DFT results

WRuCu2O6 (C2/m, monoclinic) was studied in r²SCAN, where its ΔEf equals -1.35 eV per atom. RuScSr2O6 (P21/c, monoclinic) was studied in r²SCAN, where its ΔEf equals -2.77 eV per atom. NaAtF6 (R-3, rhombohedral) was studied in r²SCAN, where its ΔEf equals -2.17 eV per atom. Fe4BaAs4 (Pmm2, orthorhombic) was studied in r²SCAN, where its ΔEf equals -0.32 eV per atom.